{"compound": "rhombohedral Zn17ZrCa", "space_group": "#160", "method": "r²SCAN", "Fermi-level DOS projected onto Ca 3d orbitals (per eV per Ca atom)": 0.56, "Fermi-level DOS projected onto Zr 4d orbitals (per eV per Zr atom)": 0.89, "Fermi-level DOS projected onto Zn 3d orbitals (per eV per Zn atom)": 0.006}
{"compound": "orthorhombic Ni5Sc", "space_group": "#65", "method": "r²SCAN", "mean Sc Bader volume [Å³]": 9.2, "mean Ni Bader volume [Å³]": 12.3}
{"compound": "ThCoGa4", "space_group": "Cmcm", "method": "r²SCAN", "enthalpy of formation [eV atom⁻¹]": -0.46}
{"compound": "tetragonal Ho9CSb5O4", "space_group": "#85", "method": "HSE06", "remark": "4f levels left out", "calculated band gap [eV]": 0.00}